Computed values

Q: What does r2SCAN give for Ba₂O₆RhRu (C2/m, no. 12)?
A: The principal EFG component Vzz at the Ru site is 0.40 ×10²¹ V/m², the electric field gradient asymmetry η at the ruthenium nucleus is 0.76, the magnitude of the Ru quadrupole coupling constant is 4.46 MHz and the highest-frequency Ru NQR line is 1.23 MHz.

Q: What does r2SCAN give for Chevrel-type CdMo₆S₈?
A: The wavelength of the dip in reflectivity is 520 nm and the dip reflectance is 38 %.